First-principles data

r2SCAN gives BiTl<sub>2</sub>Na (space group Fm-3m) a density ρ of 8.76 g/cm³, a ΔE vs. competing phases of 13 meV atom⁻¹, a cohesive energy (E<sub>coh</sub>) of 2.07 eV atom⁻¹ and a density of states at the Fermi energy of 0.06 per eV per atom.
r2SCAN+U predicts that VCoK<sub>2</sub>F<sub>6</sub> (space group Fm-3m) has a density ρ of 3.64 g/cm³ and a ΔE vs. competing phases of 40 meV atom⁻¹.
r2SCAN gives AlPtRh<sub>4</sub>Mn<sub>2</sub>B<sub>2</sub> (space group P4/mbm) (spin-paired calculation) a density ρ of 10.64 g/cm³, a cohesive energy (E<sub>coh</sub>) of 5.08 eV atom⁻¹ and a density of states at the Fermi energy of 0.618 per eV per atom.
r2SCAN predicts that NbCuLiO<sub>4</sub> (space group C2/c) has a density ρ of 4.74 g/cm³, a ΔE vs. competing phases of 79 meV atom⁻¹ and a cohesive energy (E<sub>coh</sub>) of 5.46 eV atom⁻¹.
r2SCAN predicts that CeReB2 (space group Pnma) has a density ρ of 11.08 g/cm³, a ΔE vs. competing phases of 26 meV atom⁻¹, a cohesive energy (E<sub>coh</sub>) of 6.46 eV atom⁻¹ and a density of states at the Fermi energy of 0.74 per eV per atom.
PBE predicts that PbNdCa<sub>2</sub>N (space group P4/mmm) has a density ρ of 6.07 g/cm³ and a density of states at the Fermi energy of 0.05 per eV per atom.
r2SCAN+rVV10 predicts that Cs6Cu3Cl10 (space group Fmmm) has a density ρ of 3.56 g/cm³, a ΔE vs. competing phases of 31 meV atom⁻¹ and a cohesive energy (E<sub>coh</sub>) of 3.33 eV atom⁻¹.
PBEsol predicts that Fe<sub>3</sub>Mo (space group P6<sub>3</sub>/mmc) has a density ρ of 9.78 g/cm³ and a density of states at the Fermi energy of 1.12 per eV per atom.
r2SCAN+rVV10 gives Ne<sub>2</sub>MoS<sub>2</sub> (space group P-3m1) a density ρ of 3.58 g/cm³, a ΔE vs. competing phases of 10 meV atom⁻¹ and a cohesive energy (E<sub>coh</sub>) of 3.04 eV atom⁻¹.
r2SCAN predicts that Ag<sub>3</sub>F<sub>8</sub> (space group P-1) has a density ρ of 4.75 g/cm³ and a cohesive energy (E<sub>coh</sub>) of 2.63 eV atom⁻¹.
r2SCAN+rVV10 gives hexagonal HgO a density ρ of 11.21 g/cm³, a ΔE vs. competing phases of -413 meV atom⁻¹ and a cohesive energy (E<sub>coh</sub>) of 2.24 eV atom⁻¹. In experiments on it, the density is 11.14 g/cm³ (trigonal). In experiments on HgO (Pnma), the cohesive energy is 401.32 kJ/mol (enthalpy of atomisation at 298.15 K).
r2SCAN predicts that Ag<sub>3</sub>RbO<sub>2</sub> (space group Cccm) has a density ρ of 5.24 g/cm³ and a cohesive energy (E<sub>coh</sub>) of 2.98 eV atom⁻¹.
r2SCAN predicts that Ir<sub>3</sub>PaB (space group Pm-3m) has a density ρ of 17.69 g/cm³, a ΔE vs. competing phases of 252 meV atom⁻¹, a cohesive energy (E<sub>coh</sub>) of 7.29 eV atom⁻¹ and a density of states at the Fermi energy of 1.21 per eV per atom.
r2SCAN+U predicts that Li3CoO4 (space group Cmmm) has a density ρ of 3.74 g/cm³ and a ΔE vs. competing phases of 79 meV atom⁻¹.
PBE predicts that Ni<sub>2</sub>SrP<sub>4</sub> (space group Fddd) has a density ρ of 4.58 g/cm³, a ΔE vs. competing phases of -32 meV atom⁻¹, a cohesive energy (E<sub>coh</sub>) of 4.25 eV atom⁻¹ and a density of states at the Fermi energy of 0.37 per eV per atom.
r2SCAN gives GaNaK<sub>2</sub>P<sub>2</sub> (space group Ibam) a density ρ of 2.54 g/cm³, a ΔE vs. competing phases of -53 meV atom⁻¹ and a cohesive energy (E<sub>coh</sub>) of 2.67 eV atom⁻¹. As measured, GaNaK2P2 (Ibam) has a density of 2.521 g/cm³ (orthorhombic, X-ray density).